## clean (110) facet of Mo, MoO2Cl2 adsorbed on a full inhibitor layer of chlorotrimethylsilane (bound by SiMe3Cl → SiC3H9* + Cl*; 2.0 per nm²), less one molecule per cell,, 1.54 nm² cell
r²SCAN+rVV10 results
closest O···Mo contact, O of the molecule to Mo of the surface: 2.09 Å
interatomic distance of the closest molecule–surface molybdenum–molybdenum pair: 2.47 Å
z-position of the precursor Mo relative to the top heavy atom of the undisturbed layer: -1.5 Å
total Bader charge of the adsorbed molecule: -2.54 e